DFT results

When 3:1:2 amorphous In-Mg-Zn oxide (In:Mg:Zn atomic ratio) is calculated with r²SCAN (remark: a learned potential made the glass; not checked against measurements), the P(CN = 4) for In is 5 %, the P(CN = 5) for In is 53 %, the P(CN = 6) for In is 41 % and the P(CN = 7) for In is 1 %.